Calculated properties

ordered MgSe₀.₅S₀.₅ (P6₃mc, hexagonal) by PBEsol => softest optical mode frequency at q = 0 (negative if unstable) 41.38 cm⁻¹, average electronic part of the relative permittivity 4.440, orientationally averaged refractive index in the long-wavelength limit 2.107, n_e − n_o 0.017
K₃TaNb₂O₉ (Cm, monoclinic) by SevenNet-0 (machine-learned potential) => softest optical mode frequency at q = 0 (negative if unstable) 85.98 cm⁻¹
ZB InP, sheared by +1.2% between the [110] and [001] axes by PBEsol => softest optical mode frequency at q = 0 (negative if unstable) 297.6 cm⁻¹
ZrGeSi₂O₈ (Cmm2, orthorhombic) by PBEsol => softest optical mode frequency at q = 0 (negative if unstable) -69.84 cm⁻¹